Calculated properties

PbBi2S4 (Pnma) by r2SCAN+rVV10 → electron band mass 0.28 m0
NaCoS2 (P-3m1) by r²SCAN → electron band mass 0.72 m0
Cs2Li2GeS4 (P-1) by r2SCAN+rVV10 → electron band mass 0.66 m0
LaBiO2S (P2_1/m) by r²SCAN → electron band mass 0.94 m0
Ba2YMoO6 (I4/mmm) by r2SCAN+U → electron band mass 1.30 m0
KGaSb4 (Pnma) by r2SCAN+rVV10 → electron band mass 0.14 m0
C16H14Cl2N4OZn (P-1) by r2SCAN+rVV10 → electron band mass 4.40 m0
RbBiIF3 (C2/m) by r²SCAN → electron band mass 1.70 m0